First-principles data

PET-OMat-S (machine-learned potential) predicts that N$_{2}$NiPtSr$_{4}$Zn$_{2}$ (space group No. 139) has a bulk modulus of 58 GPa.

HISS gives Ni$_{2}$PdRu (space group No. 123) (remark: doubtful: a missing or small moment may come from starting with too little spin, or none) a bulk modulus of 237 GPa.

DFT (PBEsol) gives AlAs$_{2}$Bi$_{3}$In$_{4}$ (space group No. 44) a bulk modulus of 44 GPa.

EAM (force field) gives Au$_{3}$Mo (space group No. 59) a bulk modulus of 155 GPa.

hybrid DFT (HSE06) predicts that C$_{2}$Zr$_{3}$ (space group No. 164) has a bulk modulus of 149 GPa.

SevenNet-l3i5 (machine-learned potential) gives CuIrRuTa (space group No. 47) (remark: doubtful: it relaxed to a cell whose proportions differ from the given one's by over 8%) a bulk modulus of 274 GPa.

DFT (r2SCAN) predicts that LaNiBN (space group P4/nmm) has a bulk modulus of 158 GPa.

DFT (PBEsol) gives HfSi$_{6}$V$_{2}$ (space group No. 21) a bulk modulus of 169 GPa.

DFT (PBEsol) predicts that strontium orthosilicate (space group No. 139) has a bulk modulus of 141 GPa.

PET-MAD-S 1.6 (machine-learned potential) gives SSc$_{4}$Se$_{3}$Te$_{2}$ (space group No. 5) a bulk modulus of 46 GPa.

DFT (PBEsol) predicts that AlIr₂MnY (space group I4̄m2) (remark: not the ground state) has a bulk modulus of 146 GPa.

PBEsol+D4+SOC predicts that Na$_{2}$Sb$_{2}$Th (space group No. 164) has a bulk modulus of 40 GPa.